First-principles data

compound & space group & system & theory & result \\
\hline
LaBr2I & P21/m & - & hybrid DFT (HSE06) & mean distance from Br to its 3 nearest neighbours 3.131 Å \\
BrClILa & Pm, monoclinic & 3/3 superlattice & hybrid DFT (HSE06) & mean distance from Br to its 3 nearest neighbours 3.113 Å; mean distance from Cl to its 3 nearest neighbours 2.983 Å \\